Calculated properties

At the LAK + Landauer transport level, substitutional Zn on Al sites at the Σ3 (112)[1-10] STGB in CsCl-structured NiAl (solute concentration per unit boundary area: 4.98 nm⁻²) (remark: the same calculation in r2SCAN missed its lab check on pure metals' clean boundaries; may not be converged) shows an excess specific resistance relative to the clean boundary of 0.052 fΩ m², an area-specific resistance of 0.358 fΩ m², a mean electron reflection probability of 27.3 % and a specific Landauer conductance (per unit area) of 0.7611 ×10¹⁵ S/m².
According to PBEsol on HSE06 geometries, a v_Ga center in beta-Ga₂O₃ (charge 0, spin 1/2, on the Ga site with 4 O at a mean 1.84 Å, about C1 symmetry, nucleus: Ga with 6 O at 1.92 to 2.20 Å, 2.2 Å from the atom with the most spin) (remark: this charge is never the stable one; the isotropic part lacks core polarization) has an A_iso(⁶⁹Ga) of -15.8 MHz and a Ga-69 dipolar hyperfine constant A_dip (A∥ = A_iso + 2A_dip) of 0.66 MHz.
At the LAK + Boltzmann transport with a constant mean free path level, SnNi₂Sc₂ (space group #127) (at the r2SCAN equilibrium geometry) (remark: the same calculation in r2SCAN missed its lab check; the mean Hall coefficient's sign depends on the scattering that is assumed; so anisotropic that a polycrystal's value can lie far from the mean) shows an apparent charge-carrier density from the modulus of the mean Hall constant at 295 K of 2.38 ×10²² cm⁻³ and a μ_Hall/ℓ (T = 295 K, MFP ℓ in nm) of 2.13 cm2/V·s.
According to B3LYP-D4/C-PCM, the transition state in the aqueous oxidation of the Ge-Ge bond of Ge(GeH3)3-GeH3 (a cluster model of germanium) by H2O2 (3 further explicit waters, etchant at 1 mol/L, one-step oxidation; at this point: 2 Ge-O bonds form, Ge-Ge breaks, O-O breaks and H transfer) has a length of the Ge–Ge bond to the leaving group of 2.617 Å, an imaginary frequency magnitude of 538 cm-1, a bond-forming Ge–O distance of 2.538 Å and a bond angle between the attacking and departing groups of 52 °.
According to r2SCAN+rVV10//rev-vdW-DF2, SiH₄* + F* → SiH₃* + HF* on Si-terminated tetragonal MoSi₂(112) (remark: not checked against measurements) has a surface reaction energy ΔE, each adsorbate in its own cell of 0.94 eV.
According to harmonic transition-state theory on r2SCAN+rVV10//rev-vdW-DF2, CH₃CCHCCH₂_ad → CH₂CCHCCH₂_ad + H_ad on PtSi (011) (Si-terminated, axes b < a < c) (remark: the same calculation in rev-vdW-DF2 missed its lab check on barriers) has a log₁₀ of the forward rate constant k_f (s⁻¹) at 200 °C of -3.9, a log₁₀ of the forward rate constant k_f (s⁻¹) at 300 °C of -1.0, a log₁₀ of the forward rate constant k_f (s⁻¹) at 400 °C of 1.1 and a lg(k_rev/s⁻¹) at 300 °C, site-normalised, unit coverages of 3.4.
According to r2SCAN+rVV10//rev-vdW-DF2, CH₃CNHCH₂(a) → CH₃CNHCH(a) + H(a) on the Ru(0001) facet (remark: not checked against measurements) has a surface reaction energy ΔE, each adsorbate in its own cell of -0.17 eV.
At the ωB97M-V//ωB97X-D3(BJ) level, the gas-phase dissociation CHF2O⁺ (rearranged) → HCOF⁺ + F (parent molecule: difluoromethoxy radical) (remark: not checked against measurements) shows a dissociation energy at 0 K of 6.04 eV.